First-principles data

## Sr5Al5Sn in P-6m2, lead substituting for aluminum (3-fold site), 1 in 20
rev-vdW-DF2 results
density of states N(E) averaged over approximately EF ± 0.4 eV: 0.387 states/eV per atom

## Y3Rh2AuIn3 in P-62m
WC results
density of states N(E) averaged over approximately EF ± 0.4 eV: 0.627 states/eV per atom